| compound | symmetry | functional | theoretical band gap Eg [eV] |
|---|---|---|---|
| BeCdSn2As4 | I-42m | r2SCAN+rVV10 | 0.33 |